First-principles data

Within DFT-PBEsol, Hf$_2$N$_2$O in No. 139 (remark: without LO-TO splitting) is found to have a highest phonon wavenumber at q = 0 (without LO–TO splitting) of 797 cm⁻¹.